1. Ru(0001) with an adatom, reaction Ru* + 3 HCOOH(g) → Ru(HCOO)3(g) + 1.5 H2(g) at the added Ru atom (originally bonded to 3 Ru), 1.57 nm² cell: r2SCAN+rVV10 (remark: not checked against measurements) overall reaction energy per removed atom 0.58 eV
2. HfO2(-111) (monoclinic, fluorinated surface, 18.3 F/nm²), reaction Hf* + 4 F* + 2 Si(CH3)3(OCH3)(g) → Hf vacancy + HfF2(OCH3)2(g) + 2 SiF(CH3)3(g) at a top Hf atom (originally bonded to already come out onto the surface, 6.3 Å from its site, and has 6 F), on a reconstructed surface, cell area 1.31 nm²: ωB97M-V//r2SCAN+rVV10 (remark: r2SCAN+rVV10 missed its lab check on which materials etch; the surface has many rebuilt forms, and lower ones may exist; the surface is metastable, as it has a lower form) overall reaction energy per removed atom 2.67 eV
3. bulk LaF3 (P-3c1), etch reaction LaF3(s) + iPrOH(g) → LaF2(OiPr)(g) + HF(g): rev-vdW-DF2//r2SCAN+rVV10 (remark: only r2SCAN+rVV10 has a lab check's verdict) overall reaction energy per removed atom 4.53 eV
4. bulk crystalline InF3 (R-3c), etch reaction InF3(s) + CH4(g) → InF2(CH3)(g) + HF(g): HSE06-D3(BJ)//r2SCAN+rVV10 (remark: only r2SCAN+rVV10 has a lab check's verdict) overall reaction energy per removed atom 3.62 eV
5. β-ZrF4 (100) surface, reaction Zr* + 4 F* + 2 Sn(acac)2(g) → Zr vacancy + ZrF2(acac)2(g) + 2 SnF(acac)(g) at a top Zr atom (originally bonded to 6 F), surface unit cell of 1.54 nm²: rev-vdW-DF2//r2SCAN+rVV10 (remark: r2SCAN+rVV10 missed its lab check on which materials etch) overall reaction energy per removed atom 1.80 eV
6. fluorinated alpha-Al2O3(0001), 15.3 F/nm², reaction Al* + 3 F* + Hhfac(g) → Al vacancy + AlF2(hfac)(g) + HF(g) at a top Al atom (originally bonded to 3 O and 3 F), surface unit cell of 1.37 nm²: r2SCAN+rVV10 (remark: this method missed its lab check on which materials etch) overall reaction energy per removed atom 3.91 eV
7. β-ZrF4 (-111) surface, reaction Zr* + 4 F* + 2 Hhfac(g) → Zr vacancy + ZrF2(hfac)2(g) + 2 HF(g) at a top Zr atom (originally bonded to 6 F), surface unit cell of 1.80 nm²: HSE06-D3(BJ)//r2SCAN+rVV10 (remark: r2SCAN+rVV10 missed its lab check on which materials etch) overall reaction energy per removed atom 2.07 eV
8. α-AlF3(11-20), reaction Al* + 3 F* + 3 H2(g) → Al vacancy + AlH3(g) + 3 HF(g) at a top Al atom (originally bonded to 5 F), 1.39 nm² cell: r2SCAN+rVV10 (remark: this method missed its lab check on which materials etch) overall reaction energy per removed atom 9.62 eV
9. amorphous HfF4, reaction Hf* + 4 F* + H(Me2amd)(g) → Hf vacancy + HfF3(Me2amd)(g) + HF(g) (Me2amd = N,N'-dimethylacetamidinate) at a top Hf atom (originally bonded to 6 F), surface unit cell of 1.39 nm²: r2SCAN+rVV10 (remark: this method missed its lab check on which materials etch; one site of one small amorphous model) overall reaction energy per removed atom 3.19 eV
10. bulk crystalline CoCl2 (R-3m), etch reaction CoCl2(s) + 2 PEt3(g) → CoCl2(PEt3)2(g): ωB97M-V//r2SCAN+rVV10 (remark: only r2SCAN+rVV10 has a lab check's verdict; another spin state is close in energy) overall reaction energy per removed atom -0.46 eV
11. (110) face of rutile SnO2 without adsorbates, reaction Sn* + 4 CH3OH(g) → Sn vacancy holding 4 H + Sn(OCH3)4(g) at a top Sn atom (originally bonded to 5 O), surface unit cell of 1.29 nm²: rev-vdW-DF2//r2SCAN+rVV10 (remark: r2SCAN+rVV10 missed its lab check on which materials etch; sensitive to the slab's thickness) overall reaction energy per removed atom -0.33 eV
12. amorphous HfO2 with 6.7 F per nm², reaction Hf* + 4 F* + SiCl4(g) → Hf vacancy + HfF3Cl(g) + SiFCl3(g) at a top Hf atom (originally bonded to 5 F and 1 O), 1.19 nm² cell: rev-vdW-DF2//r2SCAN+rVV10 (remark: r2SCAN+rVV10 missed its lab check on which materials etch; one patch of a glass that a learned potential made; the surface is metastable, as it has a lower form) overall reaction energy per removed atom 3.13 eV
13. bulk crystalline MgO (Fm-3m), etch reaction MgO(s) + 2 HCl(g) + 2 NH3(g) → MgCl2(NH3)2(g) + H2O(g): rev-vdW-DF2//r2SCAN+rVV10 (remark: only r2SCAN+rVV10 has a lab check's verdict) overall reaction energy per removed atom -0.92 eV
14. bulk crystalline SrF2 (Fm-3m), etch reaction SrF2(s) + CH3OH(g) → SrF(OCH3)(g) + HF(g): rev-vdW-DF2//r2SCAN+rVV10 (remark: only r2SCAN+rVV10 has a lab check's verdict) overall reaction energy per removed atom 4.89 eV
15. bulk crystalline MgF2 (P42/mnm), etch reaction MgF2(s) + 2 pyridine(g) → MgF2(py)2(g) (py = pyridine): ωB97M-V//r2SCAN+rVV10 (remark: only r2SCAN+rVV10 has a lab check's verdict) overall reaction energy per removed atom 1.63 eV
16. ZnF2(110) carrying one additional ZnF2 formula unit, reaction Zn* + 2 F* + Sn(acac)2(g) → ZnF(acac)(g) + SnF(acac)(g) at the added Zn atom (originally bonded to 5 F), surface unit cell of 1.65 nm²: ωB97M-V//r2SCAN+rVV10 (remark: r2SCAN+rVV10 missed its lab check on which materials etch) overall reaction energy per removed atom 1.67 eV
17. bulk Cu (Fm-3m), etch reaction Cu(s) + 2 Htfac(g) → Cu(tfac)2(g) + H2(g) (tfac = trifluoroacetylacetonate): rev-vdW-DF2//r2SCAN+rVV10 (remark: only r2SCAN+rVV10 has a lab check's verdict) overall reaction energy per removed atom 1.20 eV
18. bulk NiCl2 (R-3m), etch reaction NiCl2(s) + N2H4(g) → NiCl2(N2H4)(g): rev-vdW-DF2//r2SCAN+rVV10 (remark: only r2SCAN+rVV10 has a lab check's verdict) overall reaction energy per removed atom 0.87 eV
19. bulk crystalline Y2O3 (Ia-3), etch reaction 1/2 Y2O3(s) + 3 H(Me2amd)(g) → Y(Me2amd)3(g) + 1.5 H2O(g) (Me2amd = N,N'-dimethylacetamidinate): RPBE//r2SCAN+rVV10 (remark: only r2SCAN+rVV10 has a lab check's verdict) overall reaction energy per removed atom 1.67 eV
20. fluorinated β-Ga2O3(010) with 11.6×10¹⁴ F/cm², reaction Ga* + 3 F* + 3 Zn(C2H5)2(g) → Ga vacancy + Ga(C2H5)3(g) + 3 ZnF(C2H5)(g) at a top Ga atom (originally bonded to 3 F and 2 O), surface unit cell of 1.37 nm²: rev-vdW-DF2//r2SCAN+rVV10 (remark: r2SCAN+rVV10 missed its lab check on which materials etch; the surface is metastable, as it has a lower form) overall reaction energy per removed atom 3.17 eV
21. fluorine-terminated bixbyite-type In2O3(111) with a F surface density of 3.4 nm⁻², reaction In* + 3 F* + HBr(g) → In vacancy + InF2Br(g) + HF(g) at a top In atom (originally bonded to 3 O and 3 F), surface unit cell of 1.78 nm²: rev-vdW-DF2//r2SCAN+rVV10 (remark: r2SCAN+rVV10 missed its lab check on which materials etch) overall reaction energy per removed atom 4.68 eV
22. bulk crystalline NiO (Fm-3m), etch reaction NiO(s) + 2 CH3OH(g) → Ni(OCH3)2(g) + H2O(g): ωB97M-V//r2SCAN+rVV10 (remark: only r2SCAN+rVV10 has a lab check's verdict) overall reaction energy per removed atom 2.67 eV
23. SnF4 (001) surface, reaction Sn* + 4 F* + TMEDA(g) → Sn vacancy + SnF4(TMEDA)(g) (TMEDA = tetramethylethylenediamine) at a top Sn atom (originally bonded to 6 F), surface unit cell of 1.65 nm²: HSE06-D3(BJ)//r2SCAN+rVV10 (remark: not checked against measurements) overall reaction energy per removed atom 1.64 eV
24. fluorinated wurtzite ZnO(10-10), with 11.9 F per nm², reaction Zn* + 2 F* + PEt3(g) → Zn vacancy + ZnF2(PEt3)(g) at a top Zn atom (originally bonded to 4 F and 1 O), 1.34 nm² cell: rev-vdW-DF2//r2SCAN+rVV10 (remark: not checked against measurements; the surface is metastable, as it has a lower form) overall reaction energy per removed atom 1.14 eV
25. bulk GaF3 (R-3c), etch reaction GaF3(s) + 2 HI(g) → GaFI2(g) + 2 HF(g): RPBE//r2SCAN+rVV10 (remark: only r2SCAN+rVV10 has a lab check's verdict) overall reaction energy per removed atom -0.05 eV
26. CaF2 (111) surface, reaction Ca* + 2 F* + CH4(g) → Ca vacancy + CaF(CH3)(g) + HF(g) at a top Ca atom (originally bonded to 7 F), surface unit cell of 1.52 nm²: RPBE//r2SCAN+rVV10 (remark: r2SCAN+rVV10 missed its lab check on which materials etch) overall reaction energy per removed atom 7.40 eV
27. bulk crystalline MgCl2 (R-3m), etch reaction MgCl2(s) + HNMe2(g) → MgCl(NMe2)(g) + HCl(g): ωB97M-V//r2SCAN+rVV10 (remark: only r2SCAN+rVV10 has a lab check's verdict) overall reaction energy per removed atom 4.32 eV
28. LaCl3 (10-10) surface, reaction La* + 3 Cl* + pyridine(g) → La vacancy + LaCl3(py)(g) (py = pyridine) at a top La atom (originally bonded to 8 Cl), surface unit cell of 1.96 nm²: r2SCAN+rVV10 (remark: not checked against measurements) overall reaction energy per removed atom 3.56 eV
29. bulk crystalline AgCl (Fm-3m), etch reaction AgCl(s) + CF3COOH(g) → Ag(CF3COO)(g) + HCl(g): rev-vdW-DF2//r2SCAN+rVV10 (remark: only r2SCAN+rVV10 has a lab check's verdict) overall reaction energy per removed atom 2.51 eV
30. bulk CuI (F-43m), etch reaction CuI(s) + TMEDA(g) → CuI(TMEDA)(g) (TMEDA = tetramethylethylenediamine): HSE06-D3(BJ)//r2SCAN+rVV10 (remark: only r2SCAN+rVV10 has a lab check's verdict) overall reaction energy per removed atom 0.79 eV
31. bulk crystalline MnCl2 (R-3m), etch reaction MnCl2(s) + 2 Hacac(g) → Mn(acac)2(g) + 2 HCl(g): rev-vdW-DF2//r2SCAN+rVV10 (remark: only r2SCAN+rVV10 has a lab check's verdict) overall reaction energy per removed atom 1.85 eV
32. clean (111) surface of Cu2O, reaction Cu* + Hacnac(g) → Cu vacancy holding 1 H + Cu(acnac)(g) (acnac = 4-iminopent-2-en-2-olate) at a top Cu atom (originally bonded to 1 O), surface unit cell of 1.24 nm²: rev-vdW-DF2//r2SCAN+rVV10 (remark: r2SCAN+rVV10 missed its lab check on which materials etch; its electronic state is in doubt) overall reaction energy per removed atom 1.38 eV